Computed values

formula  space group  functional  V/N [Å^3/atom]
HgZnS2  R3m  PBE+D3(BJ)  22.5